intermetallic Fe3Ni [#65] by EAM (force field) -> V/N 11.4 Å3/atom
intermetallic CoPtAl2 [#26] by PBE (remark: doubtful: it includes the strain energy of another functional's geometry) -> E_f -0.57 eV atom⁻¹
GaNO4(100) slab [#82], 6.8 Å thick by PBEsol -> E_vac − E_VBM 7.13 eV
cassiterite (tin dioxide), neutral vacancy on the tin sublattice, 24-atom host supercell by PBE+D3 -> net spin magnetic moment per cell 4 Bohr magnetons, largest atomic spin magnetic moment 0.677 Bohr magnetons
Ta2ZnS4 (tantalum zinc sulfide) [#164], free-standing 2D crystal, 1-layer by PBE+D3(BJ) -> E_vac − E_VBM 5.44 eV
intermetallic ZrTi3 [#194] by PET-MAD-S 1.6 (machine-learned potential) -> E_f 0.03 eV atom⁻¹
In4GaP5 (indium gallium phosphide) [#160], (11-20) surface plane, 6.1 Å thick by HSE06+D3(BJ)-ATM -> EA 4.40 eV
intermetallic RuNiAgAl2(110) slab [#107], 4.2 Å thick by PBE -> E_vac − EF 4.72 eV
ZrSn2S6 [C2/m], sheet, 1 layer by GLLB-SC -> electron effective mass 0.74 m₀
Si3Ge3N8 [#6] by revPBE+D3(BJ) -> V/N 11.3 Å3/atom
AlIn3N4 (aluminum indium nitride) [#215] by r2SCAN -> Voigt–Reuss–Hill shear modulus 68.65 GPa, Hill-averaged Young's modulus 179.6 GPa, enthalpy of mixing ΔH_mix from the F-43m end members AlN and InN 37.49 meV/atom, VRH Poisson's ratio 0.308, Vickers hardness (empirical model) 10.37 GPa, polycrystalline P-wave velocity 6.277 km/s
chalcopyrite copper gallium diselenide(110) slab [#122], 5.9 Å thick by PBE (remark: doubtful: it includes the strain energy of another functional's geometry) -> E_surf 0.29 J/m^2
TiZrCN [#99], boron substituting for carbon (next to 5 Ti and 1 Zr), 1 out of 8 by PBEsol -> ΔE_sub 0.78 eV
Ti4NbN5 (titanium niobium nitride) [#71], (001) surface plane, 7.6 Å thick by PW91 -> E_vac − EF 2.84 eV
WMoS4 [Pmmn], sheet, 1 layer by PBE -> E_vac − E_VBM 5.77 eV
α′-Ag3In [Pm-3m], Mg substituting for Ag, 1 in 24 by r2SCAN (remark: doubtful) -> ΔE_sub -0.36 eV
Ge4Te3Se, antimony substituting for tellurium (site 2 of 2) in a sheet, 8.33% Sb substitution by PBEsol (remark: doubtful: the moment doesn't fit the electron count, so bands are partly filled on this k-mesh) -> net spin magnetic moment per cell 0.890 Bohr magnetons, largest atomic spin magnetic moment 0.076 Bohr magnetons
H16As3PF4 [#8] by PBE+D3(BJ) -> electron effective mass 0.60 m₀
FeNiF4 [Cmmm], neutral F vacancy (next to 1 Fe and 2 Ni), 24-atom cell, from the pure elements by PBE -> formation enthalpy 4.24 eV
D019 ZrNi3, neutral zirconium-on-nickel antisite defect, 24-atom simulation cell, Ni-rich chemical potentials by MACE-MPA-0 (machine-learned potential) -> formation enthalpy 3.43 eV
NiAs-type VP [P63/mmc], (10-10) surface, 8.0 Å film by r2SCAN (remark: doubtful: it includes the strain energy of another functional's geometry) -> E_surf 1.71 J/m^2
GdPtBi [F-43m], neutral Bi interstitial, 24-atom cell, from the pure elements by r2SCAN (remark: doubtful) -> formation enthalpy 4.09 eV
Al2PAs [Pmn21] by r2SCAN -> V/N 21.6 Å3/atom
In2GaPSb2(010) slab [#44], 6.7 Å thick by PBE+D3(BJ) -> E_surf 0.64 J/m^2